DFT results

RPBE gives the P_Si defect in Ge5SiSn2 in I-4 (substituted fraction x = 1/4) (remark: doubtful: it includes the strain energy of another functional's geometry) an energy of substitution of 0.3 eV.
GGA-PBEsol gives the (11-20) surface of LiScTe2 in R3m (4.6 Å film) an ionization potential (IP) of 5.6 eV.